Simulation summary

According to PET-OMAD-S (machine-learned potential), CuAu-ordered Ga2PAs [P-4m2] has a heat of formation of -0.35 eV atom⁻¹.